Task: estimate the r2SCAN result for columbium [Im$\bar{3}$m] (tensile loading in the [111] direction, uniaxial stress state) (remark: past the first instability in r2SCAN).
Answer: ε$_{trans}$ (⊥ load, ⊥ [1$\bar{1}$0]) at ε$_{axial}$ = +30% -7.6 %, ε$_{trans}$ (⊥ load, ⊥ [1$\bar{1}$0]) at ε$_{axial}$ = +32.5% -8.0 %, ε$_{trans}$ (⊥ load, ⊥ [1$\bar{1}$0]) at ε$_{axial}$ = +35% -8.4 %, ε$_{trans}$ (⊥ load, ⊥ [1$\bar{1}$0]) at ε$_{axial}$ = +36.4% -8.7 %, ε$_{trans}$ (⊥ load, ⊥ [1$\bar{1}$0]) at ε$_{axial}$ = +37.5% -9.0 % and ε$_{trans}$ (⊥ load, ⊥ [1$\bar{1}$0]) at ε$_{axial}$ = +40% -9.6 %

Q: What does r2SCAN give for indium monoarsenide [F$\bar{4}$3m] (tensile loading in the [210] direction, uniaxial stress state)?
A: The ε$_{trans}$ (⊥ load, ⊥ [001]) at ε$_{axial}$ = +1% is -0.2 %, the ε$_{trans}$ (⊥ load, ⊥ [001]) at ε$_{axial}$ = +2.5% is -0.4 %, the ε$_{trans}$ (⊥ load, ⊥ [001]) at ε$_{axial}$ = +5% is -0.7 %, the ε$_{trans}$ (⊥ load, ⊥ [001]) at ε$_{axial}$ = +7.5% is -0.8 %, the ε$_{trans}$ (⊥ load, ⊥ [001]) at ε$_{axial}$ = +10% is -0.9 % and the ε$_{trans}$ (⊥ load, ⊥ [001]) at ε$_{axial}$ = +12.5% is -0.8 %.

Task: estimate the r2SCAN result for titanium(IV) oxide [P4$_{2}$/mnm] (rutile-type structure, uniaxial tension along [001], other stresses relaxed) (remark: past the first instability in r2SCAN).
Answer: ε$_{trans}$ (⊥ load, ⊥ [100]) at ε$_{axial}$ = +1% -0.3 %, ε$_{trans}$ (⊥ load, ⊥ [100]) at ε$_{axial}$ = +2.5% -0.9 %, ε$_{trans}$ (⊥ load, ⊥ [100]) at ε$_{axial}$ = +5% -1.7 %, ε$_{trans}$ (⊥ load, ⊥ [100]) at ε$_{axial}$ = +7.5% -2.5 %, ε$_{trans}$ (⊥ load, ⊥ [100]) at ε$_{axial}$ = +10% -3.2 % and ε$_{trans}$ (⊥ load, ⊥ [100]) at ε$_{axial}$ = +12.5% -3.9 %

Q: What does r2SCAN give for iron monoaluminide [Pm$\bar{3}$m] (tensile loading in the [110] direction, uniaxial stress state) (remark: a lower, probably false magnetic state was set aside; run without spin, though a magnetic state lies lower at the highest stress; past the first instability in r2SCAN)?
A: The ε$_{trans}$ (⊥ load, ⊥ [001]) at ε$_{axial}$ = +7.5% is 0.3 %, the ε$_{trans}$ (⊥ load, ⊥ [001]) at ε$_{axial}$ = +10% is 0.2 %, the ε$_{trans}$ (⊥ load, ⊥ [001]) at ε$_{axial}$ = +12.5% is 0.1 %, the ε$_{trans}$ (⊥ load, ⊥ [001]) at ε$_{axial}$ = +15% is 0.1 %, the ε$_{trans}$ (⊥ load, ⊥ [001]) at ε$_{axial}$ = +17.5% is 0.0 % and the ε$_{trans}$ (⊥ load, ⊥ [001]) at ε$_{axial}$ = +20% is -0.1 %.

Q: What does r2SCAN give for ordered Al-for-Ga substitution (1 per 8 Ga sites) in gallium mononitride [P6$_{3}$mc] (WZ structure, P3m1 Ga$_{7}$AlN$_{8}$ cell, charge state q = 0, tension ∥ [0001], other σ$_{ij}$ = 0)?
A: The ε$_{trans}$ along [2$\bar{1}$$\bar{1}$0] at ε$_{axial}$ = +13.4% is -1.3 %, the ε$_{trans}$ along [2$\bar{1}$$\bar{1}$0] at ε$_{axial}$ = +15% is -1.2 % and the ε$_{trans}$ along [2$\bar{1}$$\bar{1}$0] at ε$_{axial}$ = +17.5% is -0.7 %.

Q: What does r2SCAN give for titanium trialuminide [I4/mmm] (D022 structure, [001] tensile loading, all other stress components relaxed to zero) (remark: past the first instability in r2SCAN)?
A: The ε$_{trans}$ (⊥ load, ⊥ [100]) at ε$_{axial}$ = +22.5% is -1.4 %, the ε$_{trans}$ (⊥ load, ⊥ [100]) at ε$_{axial}$ = +25% is -1.5 %, the ε$_{trans}$ (⊥ load, ⊥ [100]) at ε$_{axial}$ = +27.5% is -1.5 %, the ε$_{trans}$ (⊥ load, ⊥ [100]) at ε$_{axial}$ = +30% is -1.5 % and the ε$_{trans}$ (⊥ load, ⊥ [100]) at ε$_{axial}$ = +32.5% is -1.6 %.

Q: What does r2SCAN give for cobalt monoaluminide [Pm$\bar{3}$m] (tensile loading in the [100] direction, uniaxial stress state) (remark: run without spin, though a magnetic state lies lower at the highest stress; past the first instability in r2SCAN)?
A: The ε$_{trans}$ along [010] at ε$_{axial}$ = +57.5% is -11.0 %, the ε$_{trans}$ along [010] at ε$_{axial}$ = +60% is -11.1 %, the ε$_{trans}$ along [010] at ε$_{axial}$ = +62.5% is -11.3 %, the ε$_{trans}$ along [010] at ε$_{axial}$ = +65% is -11.5 %, the ε$_{trans}$ along [010] at ε$_{axial}$ = +67.5% is -11.5 % and the ε$_{trans}$ along [010] at ε$_{axial}$ = +70% is -11.7 %.

Task: estimate the r2SCAN result for cerium(IV) oxide [Fm$\bar{3}$m] (cubic fluorite phase, [100] tensile loading, zero lateral and shear stresses) (remark: run without spin, though a magnetic state lies lower at the highest stress; past the first instability in r2SCAN).
Answer: ε$_{trans}$ (⊥ load, ⊥ [010]) at ε$_{axial}$ = +22.5% -3.2 %, ε$_{trans}$ (⊥ load, ⊥ [010]) at ε$_{axial}$ = +25% -3.3 %, ε$_{trans}$ (⊥ load, ⊥ [010]) at ε$_{axial}$ = +27.5% -3.4 %, ε$_{trans}$ (⊥ load, ⊥ [010]) at ε$_{axial}$ = +30% -3.4 %, ε$_{trans}$ (⊥ load, ⊥ [010]) at ε$_{axial}$ = +32.5% -3.4 % and ε$_{trans}$ (⊥ load, ⊥ [010]) at ε$_{axial}$ = +35% -3.4 %

Task: estimate the r2SCAN result for zinc monoxide [P6$_{3}$mc] (wurtzite, uniaxial compression along [2$\bar{1}$$\bar{1}$0], all other stress components relaxed).
Answer: [0001] lateral strain at a longitudinal compressive strain of 0.8% 0.2 %, [0001] lateral strain at a longitudinal compressive strain of 2% 0.5 %, [0001] lateral strain at a longitudinal compressive strain of 4% 1.1 %, [0001] lateral strain at a longitudinal compressive strain of 6% 1.5 %, [0001] lateral strain at a longitudinal compressive strain of 8% 1.9 % and [0001] lateral strain at a longitudinal compressive strain of 10% 2.3 %

Task: estimate the r2SCAN result for ZrN [Fm-3m] (under a constant hydrostatic tension of 2 GPa, in tension along [100], other stresses relaxed, stress and strain counted from the hydrostatic state) (remark: past the first instability in r2SCAN).
Answer: ε$_{trans}$ (⊥ load, ⊥ [010]) at ε$_{axial}$ = +10% -1.4 %, ε$_{trans}$ (⊥ load, ⊥ [010]) at ε$_{axial}$ = +12.5% -1.8 % and ε$_{trans}$ (⊥ load, ⊥ [010]) at ε$_{axial}$ = +15% -2.1 %

Task: estimate the PBEsol result for Ni [Fm-3m] (in tension along [100], other stresses relaxed).
Answer: ε$_{trans}$ (⊥ load, ⊥ [010]) at ε$_{axial}$ = +1% -0.4 %, ε$_{trans}$ (⊥ load, ⊥ [010]) at ε$_{axial}$ = +2.5% -0.9 %, ε$_{trans}$ (⊥ load, ⊥ [010]) at ε$_{axial}$ = +5% -1.6 %, ε$_{trans}$ (⊥ load, ⊥ [010]) at ε$_{axial}$ = +7.5% -2.2 %, ε$_{trans}$ (⊥ load, ⊥ [010]) at ε$_{axial}$ = +10% -2.8 % and ε$_{trans}$ (⊥ load, ⊥ [010]) at ε$_{axial}$ = +12.5% -3.3 %

Q: What does r2SCAN give for zirconium oxide [P4$_{2}$/nmc] (tetragonal structure, uniaxial tension along [100], other stresses relaxed)?
A: The ε$_{trans}$ along [010] at ε$_{axial}$ = +1% is -0.6 %.

Q: What does r2SCAN give for ordered Sn-for-W substitution (1 per 16 W sites) in wolfram [Im$\bar{3}$m] (uncharged W$_{15}$Sn ordered cell, symmetry Pm-3m, pulled along [100] under uniaxial stress)?
A: The ε$_{trans}$ along [010] at ε$_{axial}$ = +15% is -4.8 %, the ε$_{trans}$ along [010] at ε$_{axial}$ = +17.5% is -5.7 % and the ε$_{trans}$ along [010] at ε$_{axial}$ = +20% is -6.8 %.

Q: What does r2SCAN give for boron monophosphide [F$\bar{4}$3m] (tensile loading in the [100] direction, uniaxial stress state)?
A: The ε$_{trans}$ along [010] at ε$_{axial}$ = +15% is -1.3 %, the ε$_{trans}$ along [010] at ε$_{axial}$ = +17.5% is -1.2 %, the ε$_{trans}$ along [010] at ε$_{axial}$ = +20% is -1.2 %, the ε$_{trans}$ along [010] at ε$_{axial}$ = +22.5% is -1.0 %, the ε$_{trans}$ along [010] at ε$_{axial}$ = +25% is -0.8 % and the ε$_{trans}$ along [010] at ε$_{axial}$ = +27.5% is -0.6 %.

Task: estimate the r2SCAN+rVV10 result for zirconium disulphide [P$\bar{3}$m1] (1T polytype, uniaxial tension along [0001], all other stress components relaxed).
Answer: ε$_{trans}$ along [2$\bar{1}$$\bar{1}$0] at ε$_{axial}$ = +1% 0.0 %, ε$_{trans}$ along [2$\bar{1}$$\bar{1}$0] at ε$_{axial}$ = +2.5% -0.1 %, ε$_{trans}$ along [2$\bar{1}$$\bar{1}$0] at ε$_{axial}$ = +5% -0.1 %, ε$_{trans}$ along [2$\bar{1}$$\bar{1}$0] at ε$_{axial}$ = +7.5% -0.2 %, ε$_{trans}$ along [2$\bar{1}$$\bar{1}$0] at ε$_{axial}$ = +8.8% -0.2 % and ε$_{trans}$ along [2$\bar{1}$$\bar{1}$0] at ε$_{axial}$ = +10% -0.2 %

Q: What does r2SCAN give for an ordered alloy with Mg on 1 of 16 Ru sites in Ru [P63/mmc] (neutral Ru15Mg cell of symmetry P-6m2, in tension along [0001], other stresses relaxed) (remark: run without spin, though a magnetic state lies lower at the highest stress)?
A: The ε$_{trans}$ (⊥ load, ⊥ [2$\bar{1}$$\bar{1}$0]) at ε$_{axial}$ = +1% is -0.2 %, the ε$_{trans}$ (⊥ load, ⊥ [2$\bar{1}$$\bar{1}$0]) at ε$_{axial}$ = +2.5% is -0.6 %, the ε$_{trans}$ (⊥ load, ⊥ [2$\bar{1}$$\bar{1}$0]) at ε$_{axial}$ = +5% is -1.1 %, the ε$_{trans}$ (⊥ load, ⊥ [2$\bar{1}$$\bar{1}$0]) at ε$_{axial}$ = +7.5% is -1.5 %, the ε$_{trans}$ (⊥ load, ⊥ [2$\bar{1}$$\bar{1}$0]) at ε$_{axial}$ = +10% is -1.9 % and the ε$_{trans}$ (⊥ load, ⊥ [2$\bar{1}$$\bar{1}$0]) at ε$_{axial}$ = +12.5% is -2.4 %.

Task: estimate the r2SCAN result for Be [P63/mmc] (in tension along [2-1-10], other stresses relaxed).
Answer: ε$_{trans}$ along [0001] at ε$_{axial}$ = +1% 0.0 %, ε$_{trans}$ along [0001] at ε$_{axial}$ = +2.5% -0.1 %, ε$_{trans}$ along [0001] at ε$_{axial}$ = +5% -0.2 %, ε$_{trans}$ along [0001] at ε$_{axial}$ = +7.5% -0.4 %, ε$_{trans}$ along [0001] at ε$_{axial}$ = +10% -0.7 % and ε$_{trans}$ along [0001] at ε$_{axial}$ = +12.5% -1.1 %

Q: What does r2SCAN give for ordered Cu-for-Mo substitution (1 per 16 Mo sites) in molybdenum [Im$\bar{3}$m] (uncharged Mo$_{15}$Cu ordered cell, symmetry Pm-3m, pulled along [100] under uniaxial stress)?
A: The ε$_{trans}$ along [010] at ε$_{axial}$ = +12.5% is -3.7 %, the ε$_{trans}$ along [010] at ε$_{axial}$ = +13.8% is -4.2 % and the ε$_{trans}$ along [010] at ε$_{axial}$ = +15% is -4.7 %.

Task: estimate the r2SCAN result for ordered S-for-Ge substitution (1 per 16 Ge sites) in germanium [Fd$\bar{3}$m] (cell formula Ge$_{15}$S, SG R3m, charge 0, tensile axis [111], other σ$_{ij}$ = 0).
Answer: ε$_{trans}$ (⊥ load, ⊥ [1$\bar{1}$0]) at ε$_{axial}$ = +15% -2.3 %, ε$_{trans}$ (⊥ load, ⊥ [1$\bar{1}$0]) at ε$_{axial}$ = +17.5% -2.5 %, ε$_{trans}$ (⊥ load, ⊥ [1$\bar{1}$0]) at ε$_{axial}$ = +20% -2.7 % and ε$_{trans}$ (⊥ load, ⊥ [1$\bar{1}$0]) at ε$_{axial}$ = +22.5% -2.9 %

Q: What does r2SCAN give for zirconium boride [P6/mmm] (structure type AlB$_{2}$, tensile axis ∥ [10$\bar{1}$0], other σ$_{ij}$ = 0)?
A: The ε$_{trans}$ (⊥ load, ⊥ [$\bar{1}$2$\bar{1}$0]) at ε$_{axial}$ = +12.5% is -3.6 %.

Task: estimate the r2SCAN+rVV10 result for HfS2 [P-3m1] (1T polytype, in tension along [0001], other stresses relaxed).
Answer: ε$_{trans}$ along [2$\bar{1}$$\bar{1}$0] at ε$_{axial}$ = +1% 0.0 %, ε$_{trans}$ along [2$\bar{1}$$\bar{1}$0] at ε$_{axial}$ = +2.5% -0.1 %, ε$_{trans}$ along [2$\bar{1}$$\bar{1}$0] at ε$_{axial}$ = +5% -0.1 %, ε$_{trans}$ along [2$\bar{1}$$\bar{1}$0] at ε$_{axial}$ = +7.5% -0.1 %, ε$_{trans}$ along [2$\bar{1}$$\bar{1}$0] at ε$_{axial}$ = +8.8% -0.2 % and ε$_{trans}$ along [2$\bar{1}$$\bar{1}$0] at ε$_{axial}$ = +10% -0.2 %

Q: What does r2SCAN give for ordered Ga-for-Cu substitution (1 per 16 Cu sites) in copper [Fm$\bar{3}$m] (charge-neutral Cu$_{15}$Ga supercell (Im-3m) under uniaxial tensile stress along [110])?
A: The ε$_{trans}$ (⊥ load, ⊥ [001]) at ε$_{axial}$ = +8.1% is 2.1 %, the ε$_{trans}$ (⊥ load, ⊥ [001]) at ε$_{axial}$ = +8.8% is 2.3 % and the ε$_{trans}$ (⊥ load, ⊥ [001]) at ε$_{axial}$ = +10% is 3.0 %.

Q: What does r2SCAN give for Rh [Fm-3m] (in tension along [211], other stresses relaxed) (remark: run without spin, though a magnetic state lies lower at the highest stress; past the first instability in r2SCAN)?
A: The ε$_{trans}$ (⊥ load, ⊥ [01$\bar{1}$]) at ε$_{axial}$ = +10% is -2.3 %, the ε$_{trans}$ (⊥ load, ⊥ [01$\bar{1}$]) at ε$_{axial}$ = +12.5% is -3.0 %, the ε$_{trans}$ (⊥ load, ⊥ [01$\bar{1}$]) at ε$_{axial}$ = +15% is -3.9 % and the ε$_{trans}$ (⊥ load, ⊥ [01$\bar{1}$]) at ε$_{axial}$ = +17.5% is -4.8 %.

Q: What does r2SCAN give for platinum dialuminide [Fm$\bar{3}$m] (C1 (fluorite) structure, pulled along [100] with a hydrostatic tensile preload held at 2 GPa, other stresses relaxed, stress and strain net of the preload) (remark: past the first instability in r2SCAN)?
A: The ε$_{trans}$ along [010] at ε$_{axial}$ = +10% is -3.6 %, the ε$_{trans}$ along [010] at ε$_{axial}$ = +12.5% is -4.5 %, the ε$_{trans}$ along [010] at ε$_{axial}$ = +15% is -5.4 %, the ε$_{trans}$ along [010] at ε$_{axial}$ = +17.5% is -6.2 %, the ε$_{trans}$ along [010] at ε$_{axial}$ = +20% is -6.9 % and the ε$_{trans}$ along [010] at ε$_{axial}$ = +22.5% is -7.5 %.

Q: What does r2SCAN+rVV10 give for P [Cmce] (black-phosphorus-type structure, axes a < c < b, in tension along [100], other stresses relaxed)?
A: The ε$_{trans}$ along [010] at ε$_{axial}$ = +15% is -4.3 %, the ε$_{trans}$ along [010] at ε$_{axial}$ = +17.5% is -4.6 % and the ε$_{trans}$ along [010] at ε$_{axial}$ = +20% is -5.0 %.

Task: estimate the r2SCAN result for an ordered alloy with Si on 1 of 8 Ti sites in TiN [Fm-3m] (neutral Ti7SiN8 cell of symmetry Fm-3m, in tension along [100], other stresses relaxed) (remark: past the peak, where the crystal may have given way).
Answer: ε$_{trans}$ along [010] at ε$_{axial}$ = +14.1% -2.3 %

Task: estimate the r2SCAN result for tantalum trialuminide [I4/mmm] (D022 structure, [100] tensile loading, all other stress components relaxed to zero) (remark: past the first instability in r2SCAN).
Answer: ε$_{trans}$ (⊥ load, ⊥ [010]) at ε$_{axial}$ = +13.8% 0.0 %, ε$_{trans}$ (⊥ load, ⊥ [010]) at ε$_{axial}$ = +14.6% 0.2 %, ε$_{trans}$ (⊥ load, ⊥ [010]) at ε$_{axial}$ = +15% 0.4 %, ε$_{trans}$ (⊥ load, ⊥ [010]) at ε$_{axial}$ = +15.6% 0.7 %, ε$_{trans}$ (⊥ load, ⊥ [010]) at ε$_{axial}$ = +16.2% 1.5 % and ε$_{trans}$ (⊥ load, ⊥ [010]) at ε$_{axial}$ = +17.5% 6.8 %

Q: What does r2SCAN give for dititanium nitride [P4$_{2}$/mnm] (anti-rutile-type structure, in tension along [001], other stresses relaxed)?
A: The ε$_{trans}$ (⊥ load, ⊥ [100]) at ε$_{axial}$ = +1% is -0.2 %, the ε$_{trans}$ (⊥ load, ⊥ [100]) at ε$_{axial}$ = +2.5% is -0.5 %, the ε$_{trans}$ (⊥ load, ⊥ [100]) at ε$_{axial}$ = +5% is -1.0 %, the ε$_{trans}$ (⊥ load, ⊥ [100]) at ε$_{axial}$ = +7.5% is -1.5 %, the ε$_{trans}$ (⊥ load, ⊥ [100]) at ε$_{axial}$ = +10% is -2.0 % and the ε$_{trans}$ (⊥ load, ⊥ [100]) at ε$_{axial}$ = +12.5% is -2.6 %.